DFT results

Mo2V3 (R-3m, rhombohedral), uniaxial strain ε = -3% along [11-20] by r²SCAN -> average Poisson strain 1.175 %
SrCa3Cu4 (P3m1), -1% uniaxial strain along [1-100] by r²SCAN -> average Poisson strain 0.302 %
famatinite-type In3GaAs4 (I-42m), -3% uniaxial strain along [001] by r²SCAN -> average Poisson strain 1.071 %
hafnium(II) oxide (P-62m, hexagonal), uniaxial strain ε = -2% along [11-20] by r²SCAN -> average Poisson strain 0.489 %